Calculated properties

According to transition-state theory on rev-vdW-DF2//r2SCAN+rVV10, the etch step (*O)Si(CH3)3 + HF(g) + H2O(g) → *OH + H2O(g) + SiF(CH3)3(g) (HF breaking the last Si-O back bond, with H2O as the proton's relay) on α-cristobalite SiO2(101) with 2.4 OSiMe3 and 2.4 OH per nm² (1.63 nm² cell) (remark: r2SCAN+rVV10 missed its lab check on barriers) has a log10 of the rate constant of crossing the barrier in s⁻¹ (from the adsorbed state, 25 °C) of -15.9, a log10 of the rate constant of crossing the barrier in s⁻¹ (from the adsorbed state, 250 °C) of -4.1 and a log10 of the rate constant of crossing the barrier in s⁻¹ (from the adsorbed state, 600 °C) of 2.2.